Ta-W-Mo compound TaWMo2 [P2/m], under biaxial strain of +2% in the (001) plane / EAM (force field) / cell volume per atom 16.6 Å³ per atom
BaAl2TiO6 (barium aluminum titanium oxide) [R32], under an applied pressure of 4.5 GPa / PET-OMat-S+D3(BJ) (machine-learned potential) / cell volume per atom 10.6 Å³ per atom
Ga2Al4AsPSb4 [P3m1], -2.4% biaxial (0001) strain at constant perpendicular cell length / PBEsol+D3(BJ) (remark: doubtful: it includes the strain energy of another functional's geometry) / strain energy per atom 0.461 meV atom⁻¹
CoPd3Ge2Si2 [Pm], at 9 GPa / r²SCAN / DOS within ~0.2 eV of EF 0.266 states/eV per atom
PbSi2 (lead silicide) [C2/m] / PBE / shortest Pb–neighbor distance in the first coordination shell 2.681 Å / longest Pb–X distance (X = first-shell neighbor) 2.985 Å
NdGaGe (neodymium gallium germanide) [P-6m2] / MACE-MPA-0 (machine-learned potential) (remark: not the ground state; without LO-TO splitting) / top zone-centre optical mode 251 cm^-1
Rh-Cu-Al compound RhCuAl4 [P4/mmm] / SevenNet-l3i5 (machine-learned potential) (remark: without LO-TO splitting) / top zone-centre optical mode 379 cm^-1
In3AlAsSb3 [R3m] / PBEsol / cell volume per atom 25.1 Å³ per atom
Cd7Al [P4/mmm] / PET-OMat-S (machine-learned potential) / cell volume per atom 22.1 Å³ per atom
Mg4TiSiO8 [F-43m] / PBEsol (remark: doubtful) / electron effective mass m* 3.59 mₑ
CdIn2S4 (cadmium indium sulfide) [Fmm2] / r²SCAN / E − E(I-4 ordering) 3.235 meV atom⁻¹
YSc2In2N5 (yttrium scandium indium nitride) [Imm2], under biaxial strain of +0.8% in the (001) plane / PBE / calculated band-gap energy 1.28 eV